DFT results

face-centered cubic Au(111) on top of cubic AlSb(111)B was studied in r2SCAN+rVV10 (remark: this method failed a lab check: work of separation), where its work of separation equals 1.61 J/m².

Pt2Ge on Ge(111) was studied in r2SCAN meta-GGA, where its interface energy equals 0.0345 J/m².